When CdMgP4Pb2 [No. 82] is calculated with SCAN (remark: doubtful: it includes the strain energy of another functional's geometry), the formation energy per atom is -0.07 eV/atom.